[DFT (PBE)] ordered BaZr0.5Ti0.5O3 in P4/mmm (remark: doubtful: it includes the strain energy of another functional's geometry): formation energy = -3.2 eV per atom
[DFT (PBEsol)] TaAlO4 in Pbcn, neutral O-site vacancy (VO) (next to 1 Al and 2 Ta), 48-atom supercell, referenced to the pure elements: defect formation enthalpy ΔH_f = 6.6 eV
[DFT (PBEsol)] Nb2C in Pnma, neutral B interstitial, 24-atom cell: average DOS within approximately ±0.4 eV of the Fermi level = 0.407 states/eV per atom
[r²SCAN+rVV10] Ni2Cl3Br in C2/m: net magnetization = 0.7 Bohr magnetons per atom